Simulation summary

With transition-state theory on r2SCAN+rVV10, we obtain for one adsorbed molybdenum atom at a step with a triangular microfacet (B type) on the (0001) surface of rhenium (remark: this method missed its lab check on barriers) a rate per path of descending the step by a hop (25 °C) of 2.2e-12 s⁻¹, a rate per path of descending the step by a hop (100 °C) of 1.7e-07 s⁻¹, a rate per path of descending the step by a hop (250 °C) of 0.060 s⁻¹ and a rate per path of descending the step by a hop (400 °C) of 73 s⁻¹. With transition-state theory on RPBE with r2SCAN+rVV10's prefactor, we obtain for Bi adatom at a close-packed Al(100) step (remark: the same calculation in r2SCAN+rVV10 missed its lab check on barriers) a rate per path of descending the step by a hop (25 °C) of 0.46 s⁻¹, a rate per path of descending the step by a hop (100 °C) of 150 s⁻¹, a rate per path of descending the step by a hop (250 °C) of 100000 s⁻¹ and a rate per path of descending the step by a hop (400 °C) of 4e+06 s⁻¹. With transition-state theory on PBEsol with r2SCAN+rVV10's prefactor, we obtain for one adsorbed antimony atom at a step with a triangular microfacet (B type) on the (111) surface of silver (remark: the same calculation in r2SCAN+rVV10 missed its lab check on barriers) a rate per path of descending the step by a hop (25 °C) of 5.4 s⁻¹, a rate per path of descending the step by a hop (100 °C) of 1100 s⁻¹, a rate per path of descending the step by a hop (250 °C) of 480000 s⁻¹ and a rate per path of descending the step by a hop (400 °C) of 1.4e+07 s⁻¹. With transition-state theory on RPBE, we obtain for a single Ta adatom at an A step (with a square microfacet) of Ni(111) (remark: the same calculation in r2SCAN+rVV10 missed its lab check on barriers; the adatom is metastable, as it's lower once it enters or rearranges the surface) a rate per path of descending the step by a hop (25 °C) of 1.3e-11 s⁻¹, a rate per path of descending the step by a hop (100 °C) of 6.2e-07 s⁻¹, a rate per path of descending the step by a hop (250 °C) of 0.13 s⁻¹ and a rate per path of descending the step by a hop (400 °C) of 120 s⁻¹. Calculations on Sn adatom at a close-packed Cu(100) step with transition-state theory on PBEsol with r2SCAN+rVV10's prefactor (remark: the same calculation in r2SCAN+rVV10 missed its lab check on barriers) yield a rate per path of descending the step by a hop (25 °C) of 0.0016 s⁻¹, a rate per path of descending the step by a hop (100 °C) of 1.8 s⁻¹, a rate per path of descending the step by a hop (250 °C) of 5200 s⁻¹ and a rate per path of descending the step by a hop (400 °C) of 440000 s⁻¹.